First-principles data

Within HISS, N on the O site paired with a Ga vacancy in beta-gallium oxide [C2/m] (with the Ga site 4-coordinated by O (⟨d⟩ = 1.84 Å) and the O site 3-coordinated by Ga (⟨d⟩ = 1.91 Å), net spin moment 1 μ_B at q = +3, 0 μ_B at q = +2, q = +2 metastable) (remark: one charge is never the lowest (negative U); the same atoms are lower as another defect; it has rearranged away from the named sites) is found to have a mass-weighted structural difference ΔQ = (Σ m_i ΔR_i²)^½ between charge states +3 and +2 of 2.77 amu^½ Å and a peak atomic displacement for the +3/+2 charge-state pair of 0.18 Å. Sc on the Hf site paired with an O vacancy in m-hafnium oxide (O site with 3 Hf ligands, mean bond length 2.08 Å, net spin moment 1 μB when the charge is 0 and 0 μB when it is -1, metastable geometry at charge -1) was studied in HSE, where its mass-weighted structural difference ΔQ = (Σ m_i ΔR_i²)^½ between charge states 0 and -1 equals 2.70 amu^½ Å and its peak atomic displacement for the 0/-1 charge-state pair equals 0.16 Å. Within r²SCAN, Si on the Hf site paired with an O vacancy in HZO [Pc] (O site, CN = 2 Hf + 1 Zr, ⟨d⟩ = 2.11 Å, M = 0 μB (q = 0) and 1 μB (q = -1), metastable geometry for q = -1) (remark: it has rearranged away from the named sites) is found to have a mass-weighted structural difference ΔQ = (Σ m_i ΔR_i²)^½ between charge states 0 and -1 of 2.01 amu^½ Å and a peak atomic displacement for the 0/-1 charge-state pair of 0.17 Å. Pt on the Si site in beta-silicon carbide (total magnetic moment 0 μB for q = +2 and 1 μB for q = +1) was studied in DD-r2SCAN (remark: the same atoms are lower as another defect), where its mass-weighted structural difference ΔQ = (Σ m_i ΔR_i²)^½ between charge states +2 and +1 equals 0.74 amu^½ Å and its peak atomic displacement for the +2/+1 charge-state pair equals 0.06 Å. Ti on the Si site paired with a N vacancy in β-silicon nitride (N sublattice position coordinated by 3 Si atoms, mean separation 1.73 Å, total spin magnetization 0 μB (charge state +1), 1 μB (charge state 0)) was studied in HISS, where its mass-weighted structural difference ΔQ = (Σ m_i ΔR_i²)^½ between charge states +1 and 0 equals 1.33 amu^½ Å and its peak atomic displacement for the +1/0 charge-state pair equals 0.16 Å. Within HISS, Mo on the Al site in alpha-alumina [R-3c] (total magnetic moment 1 μB for q = -2 and 0 μB for q = -3) is found to have a mass-weighted structural difference ΔQ = (Σ m_i ΔR_i²)^½ between charge states -2 and -3 of 1.09 amu^½ Å and a peak atomic displacement for the -2/-3 charge-state pair of 0.08 Å. Interstitial F next to interstitial H in wurtzite GaN [P63mc] (net spin 1 μB at charge +1 and 0 μB at charge 0, in a metastable form at charge 0) was studied in DD-r2SCAN (remark: the same atoms are lower as another defect), where its mass-weighted structural difference ΔQ = (Σ m_i ΔR_i²)^½ between charge states +1 and 0 equals 5.26 amu^½ Å and its peak atomic displacement for the +1/0 charge-state pair equals 0.57 Å. Within DD-r2SCAN, Bi on Si's site next to C on Si's site in diamond cubic Si [Fd-3m] (net spin 0 μB at charge +1 and 1 μB at charge 0) is found to have a mass-weighted structural difference ΔQ = (Σ m_i ΔR_i²)^½ between charge states +1 and 0 of 1.80 amu^½ Å and a peak atomic displacement for the +1/0 charge-state pair of 0.29 Å.